DFT results

1. a-In-Ga-O (cation ratio In:Ga = 1:1), O atom (bonded to 3 In and 1 Ga at 2.03 to 2.18 Å), pristine, quenched model 4: HSE06 on r2SCAN geometries (remark: such values missed their lab check; a learned potential made the glass) ¹⁷O quadrupole coupling C_Q (eQV_zz/h) 2.24 MHz